{"compound": "the reaction CH2OH* → HCHO* + H* on Ru(10-15)", "method": "harmonic transition-state theory on r2SCAN+rVV10//rev-vdW-DF2", "remark": "the same calculation in rev-vdW-DF2 missed its lab check on barriers", "log10 of the forward rate coefficient in s⁻¹ at 200 °C": 8.0, "log10 of the forward rate coefficient in s⁻¹ at 300 °C": 8.8, "log10 of the forward rate coefficient in s⁻¹ at 400 °C": 9.5, "log10 kb (s⁻¹ per site, unit coverages) at 300 °C": 2.8}
{"compound": "the reaction SiClI3* → SiI3* + Cl* on Ni/Si-terminated NiSi(111)", "method": "harmonic transition-state theory on optB88-vdW//rev-vdW-DF2", "remark": "the same calculation in rev-vdW-DF2 missed its lab check on barriers; the path may rise further; a lower path, on which other bonds change too, may exist; only an estimate, as no saddle converged", "log10 of the forward rate coefficient in s⁻¹ at 200 °C": 8.2, "log10 of the forward rate coefficient in s⁻¹ at 300 °C": 9.0, "log10 of the forward rate coefficient in s⁻¹ at 400 °C": 9.5, "log10 kb (s⁻¹ per site, unit coverages) at 300 °C": -6.4, "reactive sticking coefficient at 300 °C (log10)": -1.3}
{"compound": "SiH₂Cl₂* → SiHCl₂* + H* on the Si-terminated C54-TiSi₂(111) surface", "method": "harmonic transition-state theory on optB88-vdW//rev-vdW-DF2", "remark": "the same calculation in rev-vdW-DF2 missed its lab check on barriers; no saddle, as the path falls straight to the products", "log10 of the forward rate coefficient in s⁻¹ at 200 °C": 12.9, "log10 of the forward rate coefficient in s⁻¹ at 300 °C": 12.8, "log10 of the forward rate coefficient in s⁻¹ at 400 °C": 12.8, "log10 kb (s⁻¹ per site, unit coverages) at 300 °C": 8.4, "reactive sticking coefficient at 300 °C (log10)": -0.2}
{"compound": "formation of surface-bound C₆H₆ and H from adsorbed cyclo[CH₂CHCHCHCHCH] on Mo(111)", "method": "harmonic transition-state theory on rev-vdW-DF2", "remark": "this method missed its lab check on barriers", "log10 of the forward rate coefficient in s⁻¹ at 200 °C": 11.8, "log10 of the forward rate coefficient in s⁻¹ at 300 °C": 12.0, "log10 of the forward rate coefficient in s⁻¹ at 400 °C": 12.2, "log10 kb (s⁻¹ per site, unit coverages) at 300 °C": 5.1}
{"compound": "reaction Rh(EtCp)(chd)* → Rh(chd)* + (EtCp)* on Rh(211)", "system": "chd: 1,3-cyclohexadiene", "method": "harmonic transition-state theory on optB88-vdW//rev-vdW-DF2", "remark": "the same calculation in rev-vdW-DF2 missed its lab check on barriers; DFT didn't follow the whole path; the saddle is mainly another motion than the bond's breaking", "log10 of the forward rate coefficient in s⁻¹ at 200 °C": 12.5, "log10 of the forward rate coefficient in s⁻¹ at 300 °C": 12.6, "log10 of the forward rate coefficient in s⁻¹ at 400 °C": 12.7, "log10 kb (s⁻¹ per site, unit coverages) at 300 °C": -1.6, "reactive sticking coefficient at 300 °C (log10)": 0.0}
{"compound": "SiClF* → SiCl* + F* on Si/Ti-terminated Ti₅Si₃(0001)", "method": "harmonic transition-state theory on RPBE//rev-vdW-DF2", "remark": "the program warned about an electronic state; the barrier may be too low, as DFT didn't follow the whole path", "log10 of the forward rate coefficient in s⁻¹ at 200 °C": 9.6, "log10 of the forward rate coefficient in s⁻¹ at 300 °C": 10.2, "log10 of the forward rate coefficient in s⁻¹ at 400 °C": 10.6}
{"compound": "splitting of adsorbed HN(CH₃)₂ into adsorbed N(CH₃)₂ and one hydrogen adatom on the silicon-terminated (101̄1) plane of hexagonal MoSi₂", "method": "harmonic transition-state theory on optB88-vdW//rev-vdW-DF2", "remark": "the same calculation in rev-vdW-DF2 missed its lab check on barriers", "log10 of the forward rate coefficient in s⁻¹ at 200 °C": 5.6, "log10 of the forward rate coefficient in s⁻¹ at 300 °C": 7.0, "log10 of the forward rate coefficient in s⁻¹ at 400 °C": 7.9, "log10 kb (s⁻¹ per site, unit coverages) at 300 °C": 3.9, "reactive sticking coefficient at 300 °C (log10)": -0.2}
{"compound": "CNH₂* → CNH* + H* on the Si-terminated tetragonal WSi₂(112) surface", "method": "harmonic transition-state theory on optB88-vdW//rev-vdW-DF2", "remark": "the same calculation in rev-vdW-DF2 missed its lab check on barriers; the surface itself rearranges", "log10 of the forward rate coefficient in s⁻¹ at 200 °C": 3.6, "log10 of the forward rate coefficient in s⁻¹ at 300 °C": 5.2, "log10 of the forward rate coefficient in s⁻¹ at 400 °C": 6.4, "log10 kb (s⁻¹ per site, unit coverages) at 300 °C": 2.8}
{"compound": "the reaction IrHF5* → IrF5* + H* on Ir(111)", "method": "harmonic transition-state theory on rev-vdW-DF2", "remark": "this method missed its lab check on barriers", "log10 of the forward rate coefficient in s⁻¹ at 200 °C": 12.9, "log10 of the forward rate coefficient in s⁻¹ at 300 °C": 13.1, "log10 of the forward rate coefficient in s⁻¹ at 400 °C": 13.1, "log10 kb (s⁻¹ per site, unit coverages) at 300 °C": 7.3}
{"compound": "the reaction AlCl3F* → AlCl3* + F* on Al/Ir-terminated IrAl(110)", "method": "harmonic transition-state theory on optB88-vdW//rev-vdW-DF2", "remark": "the same calculation in rev-vdW-DF2 missed its lab check on barriers; a lower path, on which other bonds change too, may exist; only an estimate, as no saddle converged", "log10 of the forward rate coefficient in s⁻¹ at 200 °C": 2.1, "log10 of the forward rate coefficient in s⁻¹ at 300 °C": 4.0, "log10 of the forward rate coefficient in s⁻¹ at 400 °C": 5.3, "log10 kb (s⁻¹ per site, unit coverages) at 300 °C": 5.7}
{"compound": "the reaction AlCl* → Al* + Cl* on Al/Ni-terminated NiAl(110) precovered with 10.7 O per nm²", "system": "0.94 nm² cell", "method": "harmonic transition-state theory on optB88-vdW//rev-vdW-DF2", "remark": "the same calculation in rev-vdW-DF2 missed its lab check on clean surfaces' barriers; the surface itself rearranges; only an estimate, as no saddle converged", "log10 of the forward rate coefficient in s⁻¹ at 200 °C": -3.6, "log10 of the forward rate coefficient in s⁻¹ at 300 °C": -0.7, "log10 of the forward rate coefficient in s⁻¹ at 400 °C": 1.3, "log10 kb (s⁻¹ per site, unit coverages) at 300 °C": 13.1}
{"compound": "CH₃C(CH₂)(CH₃)N(a) → CH₃C(CH₃)N(a) + CH₂(a) on the tungsten (110) surface", "method": "harmonic transition-state theory on r2SCAN+rVV10//rev-vdW-DF2", "remark": "the same calculation in rev-vdW-DF2 missed its lab check on barriers", "log10 of the forward rate coefficient in s⁻¹ at 200 °C": 8.4, "log10 of the forward rate coefficient in s⁻¹ at 300 °C": 9.3, "log10 of the forward rate coefficient in s⁻¹ at 400 °C": 9.9, "log10 kb (s⁻¹ per site, unit coverages) at 300 °C": 3.6}
{"compound": "reaction Ta(CO)* → Ta* + CO* on N-terminated ε-TaN(10-11)", "method": "harmonic transition-state theory on optB88-vdW//rev-vdW-DF2", "remark": "the same calculation in rev-vdW-DF2 missed its lab check on barriers", "log10 of the forward rate coefficient in s⁻¹ at 200 °C": 2.1, "log10 of the forward rate coefficient in s⁻¹ at 300 °C": 4.2, "log10 of the forward rate coefficient in s⁻¹ at 400 °C": 5.6}
{"compound": "reaction CHOH* → HCO* + H* on Ru/Si-terminated CsCl-type RuSi(110)", "method": "harmonic transition-state theory on RPBE//rev-vdW-DF2", "log10 of the forward rate coefficient in s⁻¹ at 200 °C": 8.1, "log10 of the forward rate coefficient in s⁻¹ at 300 °C": 8.9, "log10 of the forward rate coefficient in s⁻¹ at 400 °C": 9.5, "log10 kb (s⁻¹ per site, unit coverages) at 300 °C": 7.7}
{"compound": "bond cleavage in MoO(NH)Cl₄* yielding MoO(NH)Cl₃* and Cl* on the Mo/N-terminated (001) facet of β-phase Mo₂N", "method": "harmonic transition-state theory on rev-vdW-DF2", "remark": "this method missed its lab check on barriers", "log10 of the forward rate coefficient in s⁻¹ at 200 °C": 12.2, "log10 of the forward rate coefficient in s⁻¹ at 300 °C": 12.3, "log10 of the forward rate coefficient in s⁻¹ at 400 °C": 12.3, "log10 kb (s⁻¹ per site, unit coverages) at 300 °C": -10.1}
{"compound": "CH₂CCHCCH* → CHCCHCCH* + H* on Al/Co-terminated CoAl(110)", "method": "harmonic transition-state theory on rev-vdW-DF2", "remark": "this method missed its lab check on barriers", "log10 of the forward rate coefficient in s⁻¹ at 200 °C": 9.7, "log10 of the forward rate coefficient in s⁻¹ at 300 °C": 10.2, "log10 of the forward rate coefficient in s⁻¹ at 400 °C": 10.6, "log10 kb (s⁻¹ per site, unit coverages) at 300 °C": 5.4, "reactive sticking coefficient at 300 °C (log10)": 0.0}
{"compound": "PH* → H* + P* on Al-terminated θ-CuAl₂(001)", "method": "harmonic transition-state theory on rev-vdW-DF2", "remark": "this method missed its lab check on barriers", "log10 of the forward rate coefficient in s⁻¹ at 200 °C": 10.3, "log10 of the forward rate coefficient in s⁻¹ at 300 °C": 10.8, "log10 of the forward rate coefficient in s⁻¹ at 400 °C": 11.1, "log10 kb (s⁻¹ per site, unit coverages) at 300 °C": 7.5}
{"compound": "CH₃CH(CH₂)NC(CH₃)NCH(CH₃)CH₃* → CH₃CH(CH₃)NC(CH₃)NC(CH₂)CH₃* + H* on Co/Si-terminated CoSi(100)", "method": "harmonic transition-state theory on r2SCAN+rVV10//rev-vdW-DF2", "remark": "the same calculation in rev-vdW-DF2 missed its lab check on barriers; the barrier may be too low, as DFT didn't follow the whole path; the slab's lower magnetic state isn't used", "log10 of the forward rate coefficient in s⁻¹ at 200 °C": 5.7, "log10 of the forward rate coefficient in s⁻¹ at 300 °C": 7.0, "log10 of the forward rate coefficient in s⁻¹ at 400 °C": 7.9, "log10 kb (s⁻¹ per site, unit coverages) at 300 °C": 5.1}
{"compound": "TiI₂* → TiI* + I* on N/Ti-terminated TiN(100)", "method": "harmonic transition-state theory on RPBE//rev-vdW-DF2", "remark": "the saddle has no imaginary mode on a rigid slab", "log10 of the forward rate coefficient in s⁻¹ at 200 °C": -1.9, "log10 of the forward rate coefficient in s⁻¹ at 300 °C": 0.6, "log10 of the forward rate coefficient in s⁻¹ at 400 °C": 2.3, "log10 kb (s⁻¹ per site, unit coverages) at 300 °C": 8.8}
{"compound": "chain-C6(ad) → CCCC(ad) + C2(ad) on the Si termination of CoSi₂(111)", "system": "chain-C6: a chain of bare carbon atoms", "method": "harmonic transition-state theory on optB88-vdW//rev-vdW-DF2", "remark": "the same calculation in rev-vdW-DF2 missed its lab check on barriers; the surface itself rearranges", "log10 of the forward rate coefficient in s⁻¹ at 200 °C": 4.1, "log10 of the forward rate coefficient in s⁻¹ at 300 °C": 5.8, "log10 of the forward rate coefficient in s⁻¹ at 400 °C": 7.0, "log10 kb (s⁻¹ per site, unit coverages) at 300 °C": 7.9}
{"compound": "reaction ScCpCl* → Sc(Cp)* + Cl* on Sc/Si-terminated ScSi(010) (axes c < a < b)", "method": "harmonic transition-state theory on rev-vdW-DF2", "remark": "this method missed its lab check on barriers; the program warned about an electronic state", "log10 of the forward rate coefficient in s⁻¹ at 200 °C": 3.7, "log10 of the forward rate coefficient in s⁻¹ at 300 °C": 5.4, "log10 of the forward rate coefficient in s⁻¹ at 400 °C": 6.5, "log10 kb (s⁻¹ per site, unit coverages) at 300 °C": 11.9}